Simulation summary

We ran PET-OMAD-S (machine-learned potential) on TaV2Ga in P4/mmm and found that its volume is 15 Å³/atom.